Computed values

With EAM (force field), we obtain for Co2NiAg3 (P3m1) a lowest optical phonon at the zone centre (negative if imaginary) of 46.30 cm⁻¹.
Calculations on Nb15Sn (Pm-3m) with MACE-MPA-0 (machine-learned potential) yield a lowest optical phonon at the zone centre (negative if imaginary) of 102.5 cm⁻¹.
Calculations on Sr2CuAuIn4 (Amm2) with MACE-MPA-0 (machine-learned potential) yield a lowest optical phonon at the zone centre (negative if imaginary) of 51.56 cm⁻¹.
With MACE-MPA-0 (machine-learned potential), we obtain for Ba3TiO5 (P-43m) a lowest optical phonon at the zone centre (negative if imaginary) of 56.35 cm⁻¹.
Calculations on Li3CrH6 (C2/m) with PET-OMat-S (machine-learned potential) yield a lowest optical phonon at the zone centre (negative if imaginary) of 58.87 cm⁻¹.
With PET-OMAD-S (machine-learned potential), we obtain for Ta2Nb2VN5 (P-6m2) a lowest optical phonon at the zone centre (negative if imaginary) of 81.69 cm⁻¹.
With PBEsol, we obtain for BaMg2Au3 (P4/mmm) a lowest optical phonon at the zone centre (negative if imaginary) of 49.01 cm⁻¹.
Calculations on Co3Zn2B2 (Cmmm) with PBEsol yield a lowest optical phonon at the zone centre (negative if imaginary) of 109.0 cm⁻¹.
With PET-OMat-S (machine-learned potential), we obtain for MnPt7Si2 (I4/mmm) a lowest optical phonon at the zone centre (negative if imaginary) of 59.13 cm⁻¹.
Calculations on Y2CuAl (P4/mmm) with PET-OMat-S (machine-learned potential) yield a lowest optical phonon at the zone centre (negative if imaginary) of 103.4 cm⁻¹.
With PET-MAD-S 1.6 (machine-learned potential), we obtain for Ga2AlB2N5 (R3m) a lowest optical phonon at the zone centre (negative if imaginary) of 100.2 cm⁻¹.
With SevenNet-0 (machine-learned potential), we obtain for RbBe4As2P (C2/m) a lowest optical phonon at the zone centre (negative if imaginary) of 52.17 cm⁻¹.